Computed values

With vdW-DF3-opt2, we obtain for a (100) film of BaCaZn (about 14 Å thick (on the ordered crystal's own axes), with Mg for the outermost Ca) a density of states within about 0.2 eV of the Fermi level of 1.003 states/eV per atom.
Calculations on a (110) slab of AgPt2Mo [P4/mmm, No. 123] (slab thickness = 7.9 Å) with HISS+SOC yield a density of states within about 0.2 eV of the Fermi level of 0.526 states/eV per atom.
With r2SCAN-L, we obtain for MgRhNiIn [F-43m] a density of states within about 0.2 eV of the Fermi level of 0.560 states/eV per atom and a mean Fermi velocity of 4.466 10⁵ m/s.
Calculations on a (110) film of Y4PtIn3 (about 10 Å thick (on the ordered crystal's own axes), with Lu for the outermost Y) with DFT-PBEsol yield a density of states within about 0.2 eV of the Fermi level of 0.757 states/eV per atom.